Calculated properties

* (110) InAgTi₂ surface (#99), 4.6 Å film: DFT (LDA) work function φ 4.56 eV
* (100) FeLiAs surface (#129), 7.5 Å film: DFT (PBE) (remark: doubtful) work function φ 4.18 eV
* Zr₃S₄Se₂, neutral missing selenium atom in a sheet, 27-atom cell: DFT (LDA) work function φ 5.36 eV
* (110) Pt2Mo-type Ni₂Mo surface, 8.4 Å film: DFT (PBEsol) work function φ 5.00 eV